Simulation summary

According to rev-vdW-DF2 on r²SCAN+rVV10 geometries, one H2 molecule in amorphous LaAlO3 (at one cell's lowest site, centred 2.44 Å from the nearest atom of the undisturbed glass, closest contact H to O 2.28 Å) (remark: not checked against measurements; a learned potential made the glass; a structure isn't fully relaxed) has a solution energy E_sol (gas-phase reference, negative = bound) of 0.03 eV. At the r2SCAN level, the As-F complex (substitutional As and off-center substitutional F on two Si sites) in orthorhombic nickel silicide NiSi (space group Pnma) (MnP-type, 96 sites, relaxed pair distance 2.76 Å, unrelaxed site spacing 3.16 Å, sharing 2 host nearest neighbours, 3 Ni neighbours around F) shows a V_rel(pair) − ΣV_rel(isolated defects) of -0.6 Å3, a largest shift in position of any host atom of 0.13 Å, a net Bader charge of arsenic of -0.10 e, a minimum As-Ni distance of 2.28 Å, a displacement of As from the ideal lattice site of 0.03 Å and a net Bader charge of fluorine of -0.75 e. According to LAK on r²SCAN geometries, an O atom (bonded to 1 In and 2 Ga; to 2 In and 2 Ga without the defect; 3.11 Å from the defect) at an O vacancy (charge 0; the missing O was bonded to 2 In and 2 Ga; nearest metals Ga at 1.6 Å, In at 1.8 Å, In at 2.5 Å, Ga at 2.8 Å and Zn at 2.9 Å) in amorphous In-Ga-Zn-O (In:Ga:Zn = 2:3:1) (remark: such values missed their lab check; a learned potential made the glass) has a NQCC C_Q for ¹⁷O of 4.80 MHz. At the HSE06 on r²SCAN geometries level, an In atom (bonded to 5 O; 3.96 Å from the defect) at an O vacancy (charge 0; the missing O was bonded to 1 Ga and 3 Zn; nearest metals Zn at 1.2 Å, Ga at 1.9 Å, Zn at 2.3 Å, Zn at 2.6 Å and Zn at 3.6 Å) in amorphous In-Ga-Zn oxide (In:Ga:Zn = 2:1:2) (remark: such values missed their lab check, which had only other elements; a learned potential made the glass) shows a ¹¹⁵In NMR quadrupolar coupling parameter C_Q of -309 MHz. At the HSE06 on r²SCAN geometries level, an In atom (bonded to 4 O; to 5 O without the defect; 1.81 Å from the defect) at an O vacancy (charge 0; the missing O was bonded to 2 In and 1 Zn; nearest metals Zn at 1.6 Å, In at 1.7 Å, In at 1.8 Å, In at 3.3 Å and Zn at 3.6 Å) in amorphous oxide of In and Zn in the atomic ratio 1:2 (remark: such values missed their lab check, which had only other elements; a learned potential made the glass) shows a ¹¹⁵In NMR quadrupolar coupling parameter C_Q of -118 MHz. According to r²SCAN on r²SCAN+rVV10 geometries, the 4-cation-layer CeO₂(100) slab (fluorite, Fm-3m) in vacuum (clean surface) (remark: not checked against measurements) has a surface energy per unit area (mean of both faces) of 1.6 J/m², a ΔE with bulk fluorite (cubic, Fm-3m) as reference of 754.5 meV per cation and an unsigned vacuum potential jump ΔV_vac between opposite faces of 0.01 eV. According to r2SCAN, an O atom (bonded to 2 In and 1 Ga; 3.29 Å from the defect) at an O vacancy (charge +2; the missing O was bonded to 1 In, 2 Ga and 1 Zn; nearest metals In at 2.0 Å, Ga at 2.3 Å, Zn at 2.4 Å, Ga at 2.4 Å and In at 2.7 Å) in amorphous In-Ga-Zn-O (In:Ga:Zn = 1:3:2) (remark: such values missed their lab check; a learned potential made the glass; includes a lasting rearrangement of the glass) has a NQCC C_Q for ¹⁷O of 3.99 MHz and a η (EFG) of 0.32. According to r2SCAN, Mn_i in amorphous HfSiO₄ (q = +1, average of the lowest-energy sites of the cells) (remark: this method missed its lab check; a learned potential made the glass; charge or spin leaves the guest in some cells) has a d_min(Mn–X), X = any neighbouring atom of 1.97 Å. According to PBEsol ΔSCF on r²SCAN+rVV10 geometries, a surface Ti atom (bonded to 5 O, and to O of the adsorbate; 1.6 Å below the adsorbate-free surface's top heavy atom; one of 2 alike) beside reacted MeSO3H (split into CH3O3S (on Ti) and H (on O)) on hydroxyl-covered anatase TiO₂(001) with a terminal OH density of 4.7 × 10¹⁴ cm⁻² (at a coverage of 0.78/nm²) (remark: its lab check passed, but had no case like this; the real surface's full reconstruction is left out; its calibration, in a metal, may not carry over; other products may be lower; less sure for a transition metal in a compound) has a Ti 2p3/2 core-level binding energy (CLBE, from the surface's pre-adsorption vacuum level, aligned to one measured peak) of 463.14 eV. At the r²SCAN+rVV10 level, the band of the bend of OH bonded to Si (5 modes per cell) at the reacting site before the step O-H* + MoO2Cl2 → O-MoO2Cl* + HCl on Si(111), with one OH on each top Si atom (1.2 nm² cell) (remark: an idealized termination) shows an intensity-weighted mean harmonic frequency of 930 cm-1 and a harmonic band position after H → D exchange of 687 cm-1. At the TASK on r²SCAN geometries level, Ge-doped AlN (P63mc, 1.39% of Al sites substituted, 6.7×10²⁰ cm⁻³) (neutral dopants in a periodic supercell, undoped r2SCAN lattice parameters, without SOC) (remark: not checked against measurements) shows a theoretical majority-channel Ge s gap-level centroid, E − E_VBM of 4.25 eV, a theoretical minimum energy of the majority-spin Ge s impurity band in the band gap, measured from the valence-band edge of 4.18 eV, a theoretical majority-spin Ge s gap-level top, E − E_VBM of 4.28 eV, a filling fraction of the majority-spin Ge s state in the bandgap of 100 % and a percentage of the majority-spin Ge s in-gap level residing on the Ge atom of 36 %. According to binary-encounter-Bethe (BEB) theory on Hartree-Fock orbitals with an ωB97M-V threshold, gaseous SeEtCl (name: chloro(ethyl)selenium) (remark: this method missed its lab check) has a total electron-impact ionization cross section at the peak of 12.7 Å². At the r²SCAN ΔSCF on r²SCAN+rVV10 geometries level, an Al atom (bonded to 3 C, and to O of the surface) of intact adsorbed AlEt3 on am-HfO₂ with a surface F concentration of 6.7 at./nm² (at a coverage of 0.84/nm²) (remark: its lab check passed, but had no case like this; one small patch, and a learned potential made the glass; the surface is metastable, as it has a lower form; its calibration, in a metal, may not carry over) shows an Al 2p3/2 core-level binding energy (CLBE, from the surface's pre-adsorption vacuum level, aligned to one measured peak) of 78.09 eV. According to RPBE//rev-vdW-DF2, the reaction Ir(EtCp)(chd)* → Ir(chd)* + (EtCp)* on Ir(211) precovered with 5.5 H per nm² (1.82 nm² cell, chd: 1,3-cyclohexadiene) (remark: an adsorbate's ring lies on the surface, and has nearly left its metal) has an energy barrier for the surface reaction from the adsorbed initial state of 0.15 eV. At the r²SCAN+rVV10 level, the band of the bend of OH bonded to Ge (the lower in wavenumber of 2 such; one mode per cell) at the reacting site after the step Ge-O-H* + HfCl4 → Ge-O-HfCl3* + HCl (earlier: GeCl4 binds at O-H and loses Cl as HCl, then H2O replaces the grafted group's Cl with OH, releasing HCl (three times)) on (101) surface of α-cristobalite SiO₂ with 4.9 Q³ silanols/nm² (cell covering 1.6 square nanometres) (remark: not checked against measurements; the product may have lower forms) shows a per-cell infrared absorption intensity for light polarized normal to the surface of 0.4 km/mol. According to DD-RSH-CAM, a Ti interstitial in cubic ordered ZnSe₀.₂₅S₀.₇₅ (space group P4̄3m) (alloy with ordered site occupancies) (remark: a lower state may be missing; less sure for a partly filled d or f shell; this method missed its lab check) has a trap level Et − Ev (3+/2+) of 0.56 eV, a trap depth Ec − Et (3+/2+) of 3.14 eV, a trap level Et − Ev (2+/1+) of 2.50 eV and a trap depth Ec − Et (2+/1+) of 1.21 eV. At the rev-vdW-DF2 level, Sc substituting for one Pd atom in the first layer of the Pd(100) surface shows a height h of Sc above the top atoms of the bare surface of 0.05 Å, a Sc displacement from the ideal lattice site of 0.05 Å, a nearest-neighbor Sc–Pd distance of 2.74 Å, a Bader effective charge of Sc of 1.50 e and a largest host-lattice atomic displacement u_max of 0.05 Å. According to r²SCAN+rVV10, W(CO)6 adsorbed on W(110), with half a layer of O in threefold hollows (2×1) (coverage 0.88 per nm², intact) (remark: not checked against measurements; at best metastable, as a reacted form is lower in r2SCAN+rVV10) has an energy of adsorption, negative when adsorption is favorable of -1.08 eV. At the ωB97M-V/SMD//B3LYP-D4 with no outer waters level, the [Ga(C₁₀H₈N₂)(H₂O)₄]³⁺ complex in water (octahedral, singlet, ligand bound by 2 ring N; ligand, in any protonation state: 2,2′-bipyridine) shows an IAO partial charge of Ga of 1.34 e, an intrinsic atomic orbital charge on the 2,2′-bipyridine ligand of 0.66 e, an average net charge per water ligand from IAO population analysis of 0.25 e and a q_IAO(most positive H) of 0.456 e. At the r²SCAN+rVV10 level, bare ZrO₂(001) (monoclinic, rearranged, 8.4 HCl adsorbed per nm²) (simulation cell with a 1.07 nm² cross-section parallel to the surface) (remark: a rebuilt layer, which a real surface needn't reach; from a provisional projection) shows a pre-modification ⟨ICOHP(Zr–O)⟩ over unbroken backbonds of outward-displaced surface Zr coordinated by 4 added Cl of -6.47 eV and an average ICOHP(Zr–O) after modification over the back bonds that remain intact for a lifted surface Zr bound to 4 added Cl of -3.63 eV. According to r2SCAN, Pt_i in amorphous Ru₇₂B₂₈ (relaxation started from the biggest holes in the network, averaged over sites) (remark: this method missed its lab check; a learned potential made the glass; other atoms move most in some hops; single hops understate the barrier to diffusion) has an energy barrier of the most facile single hop of 1.82 eV. At the r²SCAN+rVV10//rev-vdW-DF2 level, the reaction Cu(hfac)2* → Cu(CF3C(O)CC(CF3)O)(hfac)* + H* on Al-terminated θ-CuAl2(001) precovered with 1.6 CH3CH(CH2)CH3 per nm² (1.83 nm² cell, hfac: hexafluoroacetylacetonate) (remark: the same calculation in rev-vdW-DF2 missed its lab check on clean surfaces' barriers; the layer has a lower arrangement that the search missed; the surface itself rearranges; the layer rearranges into a lower form than its reference) shows a transition-state level on the energy profile, with the gas-phase reactant as zero of -4.00 eV and a ΔΔE_TS (covered − clean, each vs. gas phase) of -0.09 eV. According to one-shot HSE06 on r²SCAN+rVV10 orbitals and geometries, a free-standing ZrO₂ slab (parent phase: polar orthorhombic Pca21, orientation: (100), cation layers: 6) (samarium substituted for zirconium in the outermost cation layer, 2 Sm and 1 oxygen vacancy per 51 Å² (1×2) cell, bare surfaces, polar axis along c) (remark: the same calculation in r2SCAN+rVV10 missed its lab check; the doped film is only metastable; the doped film is only metastable with the dopants in the middle; includes a rearrangement of a face with the dopants in the middle) has a Sm segregation energy relative to the central layer of the film, negative for favorable segregation of -0.599 eV per Sm. According to r2SCAN, a W substitutional on In in cubic ordered In₀.₂₅Al₀.₇₅P (space group P4̄3m) (alloy with ordered site occupancies) (remark: the spin is unsure) has an unpaired-spin count for q = +2 of 1, an unpaired-spin count for q = +1 of 2, an unpaired-spin count for q = -1 of 0.0, a local magnetic moment on the W atom in charge state +2, within its PAW sphere of 0.82 μ_B and a local magnetic moment on the W atom in charge state +1, within its PAW sphere of 1.55 μ_B. According to transition-state theory on RPBE with r²SCAN+rVV10's prefactor, an Au adatom on Rh(100) (remark: the same calculation in r2SCAN+rVV10 missed its lab check on barriers) has a k_hop per path along the easiest direction (T = 25 °C) of 24000 s⁻¹, a k_hop per path along the easiest direction (T = 100 °C) of 910000 s⁻¹, a k_hop per path along the easiest direction (T = 250 °C) of 5.9e+07 s⁻¹ and a k_hop per path along the easiest direction (T = 400 °C) of 5.9e+08 s⁻¹. According to r2SCAN, an O atom (bonded to 4 Zn; 3.81 Å from the defect) at interstitial H (charge -1; as a hydroxyl; nearest metals Zn at 2.3 Å, Zn at 2.5 Å, Zn at 2.8 Å, Zn at 3.0 Å and Zn at 3.4 Å) in amorphous Ga-Zn oxide (Ga:Zn = 1:5) (remark: such values missed their lab check; a learned potential made the glass; metals trap two of the electrons, and in HSE06 such forms are almost never as stable as charge +1; includes a lasting rearrangement of the glass) has a NQCC C_Q for ¹⁷O of 5.18 MHz and a η (EFG) of 0.22. At the transition-state theory with Eckart tunneling on ωB97M-V//ωB97X-D3(BJ) level, the gas-phase ligand transfer Zr(N(CH₃)₂)4 + SiH₂Cl₂ -> Zr(N(CH₃)₂)3Cl + SiH₂ClN(CH₃)₂ (remark: not checked against measurements; overstated, as the saddle lies below the reactants) shows a common logarithm of the high-pressure limiting rate coefficient in cm³ molecule⁻¹ s⁻¹ at 100 °C of -11.7, a common logarithm of the high-pressure limiting rate coefficient in cm³ molecule⁻¹ s⁻¹ at 200 °C of -12.7, a common logarithm of the high-pressure limiting rate coefficient in cm³ molecule⁻¹ s⁻¹ at 300 °C of -13.3 and a common logarithm of the high-pressure limiting rate coefficient in cm³ molecule⁻¹ s⁻¹ at 400 °C of -13.7. According to PBEsol, a freestanding (0001) thin film (t = 0.79 nm) of hexagonal Co (space group P6₃/mmc) (4-atomic-layer slab, ordered H adsorption on the top side at a coverage of 9.6 × 10¹⁴ atoms/cm², conduction along [11̄00] at 300 K) (remark: not checked against measurements; for the clean film: a lower magnetic state may have been missed) has a ballistic conductance ratio G/G_clean (same crystallographic direction) of 0.989. At the PBEsol on rescaled r²SCAN geometries level, (100) cleavage through a layer of interstitial H in monoclinic gallium oxide Ga₂O₃ (space group C2/m) (β-Ga2O3-type, lattice b < c < a, β = 104°, H at 11.29/nm² or 2 per primitive surface cell, charge-neutral, 1.83 Å gap at the cut, O-terminated top and bottom) (remark: not checked against measurements; the guests' form in the crystal is probably only metastable) shows a relaxed ΔW_sep per H atom (bulk-to-surface E_seg, negative if embrittling) of -0.79 eV, a relative change in relaxed work of separation with respect to the pure crystal of -116.1 % and an ideal work of separation to form two relaxed surfaces of -0.197 J/m². At the optB88-vdW//rev-vdW-DF2 level, the formation of Mo* and cyclo[CCHCHCHCHCH]* from Mo(cyclo[CCHCHCHCHCH])* on the Mo₅Si₃(110) surface terminated by Si atoms (remark: this method puts whole depositions too far uphill) shows a reaction energy at infinite separation of the adsorbed species of 1.28 eV. At the binary-encounter-Bethe (BEB) theory on Hartree-Fock orbitals with an ωB97M-V threshold level, gaseous Fe(acac)3 (name: tris(acetylacetonato)iron) (remark: not checked against measurements; its ionization threshold is unsure) shows a total electron-impact ionization cross section at the peak of 44.7 Å² and a peak position of the electron-impact ionization cross section of 83 eV. According to PBEsol on HSE06 geometries, a Tc substitutional on Zn in wurtzite ZnO (charge +2, spin 1/2, about Cs symmetry, nucleus: Zn with 4 O at 1.92 to 2.10 Å, 3.04 Å from the atom with the most spin, mean of 2 alike) (remark: the ground state is unsure) has a CQ(⁶⁷Zn) of 30.5 MHz and a Voronoi spin population of the atom of 0.003 electrons.